Ba<sub>2</sub>OsH<sub>6</sub>(111) (Fm-3m, no. 225), 13.8 Å thick film by N12-SX => electron affinity (EA) 1.10 eV
Hf3S2SeTe3 (Cm), Bi substituting for Hf (next to 2 S, 1 Se and 3 Te), 1 in 9 by rVV10 => substitution energy 2.88 eV
ordered Ba0.5Ca0.5O (Pnma), barium-site rubidium, site fraction 1/8 by PBE0 => computed max. energy gap near E<sub>F</sub> 3.979 eV, computed occupied-unoccupied gap 0.418 eV, maximum local spin moment 0.285 Bohr magnetons
MgBi2Te4, sheet by SG4 => computed max. energy gap near E<sub>F</sub> 1.088 eV, computed occupied-unoccupied gap 1.088 eV
SrCu<sub>2</sub>SiS<sub>4</sub> (I-42m, no. 121), Bi<sub>Si</sub> defect, 1 out of 4 by DFT-HSE06 (remark: doubtful: it includes the strain energy of another functional's geometry) => substitution energy 3.83 eV
AuTeH (P-1, no. 2) by SCAN+rVV10 => near-Fermi-level density of states (DOS, window half-width ≈ 0.4 eV) 0.124 states/eV per atom
andalusite (Al<sub>2</sub>SiO<sub>5</sub>), Ga<sub>Si</sub> defect, 1 out of 4 by DFT-r2SCAN => substitution energy 5.68 eV
MgTa<sub>3</sub>B<sub>8</sub> (P6/mmm, no. 191) by optB88-vdW => near-Fermi-level density of states (DOS, window half-width ≈ 0.4 eV) 0.242 states/eV per atom